Calculated properties

At the level of a mean-field microkinetic model on RPBE//rev-vdW-DF2 (worse than guessing on published processes), Mo thermal ALD process Mo(C₆H₆)₂/HI/H₂ on Mo(110) (doses: 10 Pa for 2 s then 100 Pa for 10 s then 100 Pa for 10 s, with 5 s purges) (remark: this model missed its lab check; the model has no sink for the precursor's carbon, so any that stays limits growth; self-limited growth, with solid Mo2C favoured; growth that counts as self-limited may still rise with the dose) shows a net per-cycle Mo growth at 200 °C of 2.9 atoms/nm².

According to a mean-field microkinetic model on RPBE//rev-vdW-DF2 (worse than guessing on published processes), thermal atomic layer deposition of Mo₅Si₃ from Mo(CO)₆ followed by SiH₄ on the Si-terminated Mo₅Si₃(110) surface (doses: 10 Pa for 2 s then 100 Pa for 10 s, with 5 s purges) (remark: this model missed its lab check; growth from the precursor alone may be false; the model has no sink for the precursor's carbon, so any that stays limits growth; no growth of Mo5Si3; that may be false, as this functional puts deposition too far uphill) has a net per-cycle Mo growth at 100 °C of 0.00 atoms/nm², a net per-cycle Si growth at 100 °C of 0.00 atoms/nm², a net per-cycle Mo growth at 200 °C of 0.00 atoms/nm², a net per-cycle Si growth at 200 °C of 0.00 atoms/nm², a net per-cycle Mo growth at 300 °C of 0.00 atoms/nm² and a net per-cycle Si growth at 300 °C of 0.00 atoms/nm².